First-principles data

When a neutral Vac_Sn center in Sn2PbS2Se (space group No. 4) (24-atom cell, from the pure elements) is calculated with DFT (r2SCAN) (remark: doubtful: it includes the strain energy of another functional's geometry), the formation energy is 0.51 eV.